First-principles data

ωB97X-D3(BJ) gives the gas-phase reaction TiBr4 + CH3CH2OH → Ti(CH3CH2O)Br3 + HBr a Ti–Br bond distance (reacting bond, first reactant) of 2.30 Å, a BO_Mayer(Ti–Br) of the reacting bond in reactant 1 of 1.24, a Hirshfeld charge of Ti in the first reactant of 0.30 e, an internuclear distance of the reacting H–O bond in the second reactant of 0.96 Å and a H–O Mayer bond order in the second reactant (reacting bond) of 0.98. r2SCAN+rVV10 predicts that SnS-structured monolayer SiSe (relaxed from a polar start) (remark: not checked against measurements; another form is lower than the polar one) has a unit-cell length along the armchair direction of 4.818 Å, a zigzag-direction cell parameter of 3.549 Å, a thickness measured from the bottom atomic plane to the top atomic plane of 2.55 Å and a ferroelectric displacement of the metal atoms in the armchair direction of 0.744 Å. HSE06 predicts that the Li-Zn pair (Li(Zn)–Zn(Ga)) in monoclinic ZnGaInO4 [P2/m] (Ga and Zn ordered in rows, charge +1, spin 3/2, about C1 symmetry, nucleus: In with 6 O at 2.15 to 2.24 Å, 4.45 Å from the atom with the most spin) (remark: the isotropic part lacks core polarization) has a smallest-magnitude principal component of the indium-115 hyperfine interaction of -16.4 MHz, an indium-115 hyperfine tensor eigenvalue with the second-largest absolute value of -16.9 MHz and a principal ¹¹⁵In hyperfine coupling constant of largest magnitude of -17.5 MHz. r2SCAN molecular dynamics predicts that the recoil ejection of OH from the surface of α-cristobalite SiO2(101) with 4.9 F per nm², after adding 0.6 HF per nm² (kick along the outward normal to the group OH as a whole, which has 1 O-Si bond to the surface and whose O lies 0.61 Å below the highest atom, 1.63 nm² cell at 0 K, one trajectory after a recoil of 8.219 eV) has a z(95.81 fs) − z(0) for OH of 3.51 Å and a z(122.81 fs) − z(0) for OH of 4.02 Å. r2SCAN with HSE06 band edges gives an Ir-for-Ga substitution (Ir(Ga)) in CuAu-ordered Ga0.5Al0.5As (an ordered alloy) (remark: a charge may not be stable) a highest thermodynamically stable charge state of 2 e. r2SCAN+rVV10 predicts that a surface Ti atom (bonded to 5 O; 4.5 Å below the adsorbate-free surface's top heavy atom) beside reacted XeF2 (split into Xe (with no bond to the surface) and 2 × F (on Ti)) on pristine anatase TiO2(101) (coverage 0.86 per nm²) (remark: other products may be lower) has a d_min(Ti–O) of 1.77 Å and a largest bonded Ti–O distance of 1.97 Å. HSE06-D3(BJ) on r2SCAN+rVV10 geometries gives one S atom on free-standing monolayer h-BN, four-atom hole around one B (that B and its three neighbours removed) (remark: r2SCAN+rVV10 missed the one such barrier measured; bonds of the sheet break open; partly strain, at r2SCAN+rVV10's lattice constant) an E(TS) − E(sheet) − E(free atom) for passage through the sheet of -5.25 eV and a penetration TS energy referenced to an adatom on the defect-free sheet of -4.48 eV. RPBE//r2SCAN+rVV10 gives the etch step (*Si)2(*SiF)SiF → the surface without it + SiF2(g) (SiF2 leaving, with its neighbour's F; doped with As; As in place of a subsurface Si, two bonds from the site) on silicon (100) surface in the 2×1 reconstruction with one fluorine atom at each end of every dimer (1.18 nm² cell) (remark: r2SCAN+rVV10 missed its lab check on desorption; for the first to leave a perfect terrace; for very heavy doping, and the dopant's effect is uncertain by about 0.1 eV) a desorption energy of the gas-phase product of -0.11 eV. transition-state theory on RPBE with r2SCAN+rVV10's prefactor gives one adsorbed gold atom at a step with a triangular microfacet (B type) on the (0001) surface of osmium (remark: the same calculation in r2SCAN+rVV10 missed its lab check on barriers) a per-path rate constant for adatom hopping on the terrace at 25 °C of 1.2e+10 s⁻¹ and a per-path rate constant for adatom hopping on the terrace at 100 °C of 3e+10 s⁻¹. PBEsol on HSE06 geometries gives Re on Si's site in beta-Si3N4 [P63/m] (charge +2, spin 1/2, about Cs symmetry, nucleus: Si with 4 N at 1.70 to 1.78 Å, 3.03 Å from the atom with the most spin, mean of 2 alike) (remark: the isotropic part lacks core polarization) an A_iso(²⁹Si) of -26.2 MHz and a ²⁹Si anisotropic HFCC A_aniso (A∥ = A_iso + 2A_aniso) of -2.68 MHz. HSE06 gives a V_O carrying 2 extra H atoms near the HfSiO4/Si(001) heterointerface (0.4 Å into the amorphous HfSiO4 from interface 1, the upper (001) face of Si against HfSiO4) (remark: one site in one model; shallow levels aren't counted; the passivant doesn't stay bonded at the defect; its depth differs with its charge) a stable charge state at the Si VBM of 2 e and a q(E_F = E_C), Si of 0.00 e. optB88-vdW//rev-vdW-DF2 gives Mo(PF3)4* dissociation to Mo(PF3)3* + PF3* on β-Mo2N(001) (Mo/N termination) (remark: this method puts whole depositions too far uphill) a reaction energy at infinite separation of the adsorbed species of -0.02 eV.